HSE06 gives Hf₅W₂ (R-3m) (remark: doubtful: the cells may differ in a second way, such as a distortion that only some of them made, so their differences needn't come from the stated change) a density of states within about 0.2 eV of the Fermi level of 0.687 states/eV per atom.
r2SCAN gives Cd₂AuZn₃ (R-3m) ((0001) in-plane biaxial strain of +1%) a density of states within about 0.2 eV of the Fermi level of 0.237 states/eV per atom and a mean in-plane stress, positive in tension of 1.233 GPa.
PBEsol gives Li₄FeP₂ (Immm) a density of states within about 0.2 eV of the Fermi level of 0.514 states/eV per atom, a spin polarisation near the Fermi level of -35.87 %, a magnetocrystalline anisotropy per volume (positive for an easy axis) of 1.097 MJ/m³, an orbital moment of the most magnetic element of 0.144 μB, a shear modulus (Hill average) of 7.74 GPa and a Young's modulus (Hill average) of 19.90 GPa.
MS-B86bl predicts that Ta₄Au (Fmmm) has a density of states within about 0.2 eV of the Fermi level of 0.958 states/eV per atom.
WC predicts that Pt₃Mg (I4/mmm) has a density of states within about 0.2 eV of the Fermi level of 1.123 states/eV per atom and a mean Fermi velocity of 2.488 10⁵ m/s.
r2SCAN gives KScNb₂O₆ (I-42m) a density of states within about 0.2 eV of the Fermi level of 0.597 states/eV per atom.
HSE06 predicts that EuLi4P3 (P4/mmm) has a density of states within about 0.2 eV of the Fermi level of 0.244 states/eV per atom, a spin polarisation near the Fermi level of -7.69 %, a shear modulus (Hill average) of 34.62 GPa, a Young's modulus (Hill average) of 81.92 GPa, an elastic constant C11 of 87.85 GPa and an elastic constant C12 of 30.59 GPa.
LDA predicts that RuCu₂O₅ (I4mm) ((001) in-plane biaxial strain of -0.8%) has a density of states within about 0.2 eV of the Fermi level of 0.251 states/eV per atom.